Calculated properties

TbErAg2Se4 (#35) by r2SCAN -> E_form -1.43 eV/atom
clinoenstatite (MgSiO3) by r2SCAN -> E_form -3.07 eV/atom; vs measured: formation enthalpy = -1545 kJ/mol (clinoenstatite, 298.15 K)
Pb0.25Ir0.75O2 (#136), random-alloy phase by r2SCAN -> E_form -0.91 eV/atom
CaVO3 (R-3c) by r2SCAN -> E_form -3.02 eV/atom
CaP3 (P-1) by r2SCAN -> E_form -0.75 eV/atom
Ca0.75Y0.25Mn2Ge2 (I4/mmm), random alloy by r2SCAN -> E_form -0.53 eV/atom
Ba0.492Sr0.508O (#225), random-alloy phase by r2SCAN -> E_form -2.84 eV/atom
ZrSe1.125S1.875 (#11), random-alloy phase by r²SCAN+rVV10 -> E_form -1.36 eV/atom
WSeS (P-3m1) by r²SCAN+rVV10 -> E_form -0.75 eV/atom
Fe(SeO3)F (P21/c) by r²SCAN+U -> E_form -1.53 eV/atom
CaRu0.75Rh0.25O3 (#62), random-alloy phase by r2SCAN -> E_form -2.05 eV/atom
Cd0.75Zn0.25Se (P63mc), random alloy by r²SCAN+rVV10 -> E_form -0.74 eV/atom
Ag2Al2Te3Se (#5) by r²SCAN+rVV10 -> E_form -0.47 eV/atom
Zn2SeS (P-4m2) by r2SCAN -> E_form -0.91 eV/atom
Pd3PtTe8 (#12) by r²SCAN+rVV10 -> E_form -0.37 eV/atom
YGe0.233Si0.767 (Cmcm), random alloy by r2SCAN -> E_form -0.92 eV/atom
paramontroseite VO2 (#62) by r²SCAN+U -> E_form -2.38 eV/atom; vs measured: V2O4 (alpha, P21/c): formation enthalpy = -1427.2 kJ/mol, or -2.4653 eV/atom (298 K)
Ni0.5Cu0.5Nb2O6 (Pbcn), random alloy by r²SCAN+U -> E_form -2.58 eV/atom
Sn0.743Ba0.257Te (#225), random-alloy phase by r²SCAN+rVV10 -> E_form -0.70 eV/atom
Mg2HgTe3 (#9) by r²SCAN+rVV10 -> E_form -0.73 eV/atom
Ba6Au3In (P21/m) by r2SCAN -> E_form -0.58 eV/atom
Ge0.889Sn0.111 (#227), random-alloy phase by r2SCAN -> E_form 0.03 eV/atom
La3B2N4 (#71) by r2SCAN -> E_form -1.51 eV/atom
In0.631Ga0.369P (#216), random-alloy phase by r²SCAN+rVV10 -> E_form -0.39 eV/atom